Within PBEsol, AgIn2AsSe2 [I-4m2] is found to have a formation energy from the elements of -0.3 eV per atom.

Within PBEsol, Hf3TiP4 [P-6m2] is found to have a formation energy from the elements of -1.3 eV per atom.

MoNi5Si6 [P4mm] was studied in HSE06, where its formation energy from the elements equals -0.4 eV per atom.

Within r²SCAN+rVV10, WRu4Ag3 [I4/mmm] is found to have a formation energy from the elements of 0.6 eV per atom.

Within PET-MAD-S 1.6 (machine-learned potential), BaSr3Pd [I4mm] is found to have a formation energy from the elements of -0.3 eV per atom.

Within r2SCAN, Li2ZnGeS4 [Pmn21] is found to have a formation energy from the elements of -1.1 eV per atom.

Ag4CuIn3 [P3m1] was studied in PET-OMat-S (machine-learned potential), where its formation energy from the elements equals 0.1 eV per atom.

Zr6FeCd5 [Immm] was studied in SevenNet-l3i5 (machine-learned potential), where its formation energy from the elements equals -0.1 eV per atom.

Sc5In2N7 [C2/m] (ordered, space group C2/m, 33% unlike pairs) was studied in r²SCAN+rVV10 (remark: doubtful: it includes the strain energy of another functional's geometry), where its formation energy from the elements equals -1.6 eV per atom.

Within MACE-MPA-0 (machine-learned potential), Hf2ZnNi3Al2 [P3m1] is found to have a formation energy from the elements of -0.6 eV per atom.

LaIrC2 [P41] was studied in PBEsol, where its formation energy from the elements equals -0.3 eV per atom.

Within r²SCAN+D3(BJ), Zn2Al2S2Se3 [P-3m1] is found to have a formation energy from the elements of -0.9 eV per atom.

Within PET-MAD-S 1.6 (machine-learned potential), NaF5 [I41/amd] is found to have a formation energy from the elements of -0.8 eV per atom.

Cd2TlAlCl4 [Cm] was studied in rSCAN (remark: doubtful: it includes the strain energy of another functional's geometry), where its formation energy from the elements equals -1.1 eV per atom.

Within PBEsol, Sr5CaCd4 [P4/mmm] is found to have a formation energy from the elements of -0.3 eV per atom.

Hf8Pt [I4/mmm] was studied in SevenNet-l3i5 (machine-learned potential), where its formation energy from the elements equals -0.2 eV per atom.

La2Pd2AlInGa4 [Pmm2] was studied in PBEsol, where its formation energy from the elements equals -0.7 eV per atom.

Within PBEsol, In2GaP3 [Immm] is found to have a formation energy from the elements of 0.0 eV per atom.

Within TM, LaHf5N4 [C2/m] (remark: doubtful: it includes the strain energy of another functional's geometry) is found to have a formation energy from the elements of -1.3 eV per atom.

Cs2Sc2Bi2S [I4/mmm] was studied in r²SCAN-L (remark: doubtful: it includes the strain energy of another functional's geometry), where its formation energy from the elements equals -1.1 eV per atom.

Sb4GaP3As2 [Cm] was studied in PBEsol, where its formation energy from the elements equals 0.0 eV per atom.

Within r2SCAN, In2Al6As7Sb [P3m1] is found to have a formation energy from the elements of -0.5 eV per atom.

Within PBEsol, Fe6CoPt2Mn [P4mm] is found to have a formation energy from the elements of 0.0 eV per atom.

Within r²SCAN-L, LaTaP2 [R-3m] is found to have a formation energy from the elements of -1.1 eV per atom.

SrPb3Po4 [Pm-3m] was studied in r2SCAN, where its formation energy from the elements equals -0.7 eV per atom.

Within PBEsol, MgCdZn5O7 [R3m] is found to have a formation energy from the elements of -1.6 eV per atom.

K2AgAuS2 [P-6m2] was studied in r²SCAN+D3(BJ)-ATM, where its formation energy from the elements equals -0.8 eV per atom.

Within PET-OMat-S (machine-learned potential), Rb3NbSe2Te2 [Fmm2] is found to have a formation energy from the elements of -1.0 eV per atom.

Zn4SSe2Te [P-4m2] was studied in PBEsol, where its formation energy from the elements equals -0.6 eV per atom.

Within PBEsol, NbNiSi [Imm2] is found to have a formation energy from the elements of -0.7 eV per atom.

Within PET-OMAD-S (machine-learned potential), KGa6 [Pm-3m] is found to have a formation energy from the elements of 0.0 eV per atom.

Sr4In2Cu6Sn3Ge5 [Fmm2] was studied in r2SCAN, where its formation energy from the elements equals -0.4 eV per atom.